[HSE06@PBE] antifluorite Na2S (space group Fm-3m), +2% biaxial strain in the (001) plane, other dimensions held: computed minimum direct band gap = 3.329 eV
[PET-OMAD-S (machine-learned potential)] scandium silver selenide ScAgSe₂ (space group P-3m1), +0.75% isotropic strain within the (0001) plane: κ_l,avg (300 K) = 0.974 W/m·K, phonon thermal conductivity perpendicular to the c-axis at 300 K = 1.118 W/m·K, phonon thermal conductivity along the c-axis at 300 K = 0.686 W/m·K, average κ_L at 300 K (isotopically pure) = 0.976 W/m·K